Formula  Case  Method  Remark  Ta 4f7/2 BE (vs. E<sub>F</sub>, one-point calibration to experiment) [eV]  XPS chemical shift of Ta 4f7/2 from the substrate component [eV]
uncovered (110) face of tantalum  surface Ta atom (bonded to 2 H and 10 Ta, and to 2 Si of the adsorbate; 0.1 Å above the adsorbate-free surface's top heavy atom) beside reacted Si2H6 (split into H2Si2 (on Ta) and 4 × H (on Ta)), 0.81 nm⁻² coverage  RPBE ΔSCF on r2SCAN+rVV10 geometries  its lab check passed, but had no case like this; other products may be lower  22.07  0.51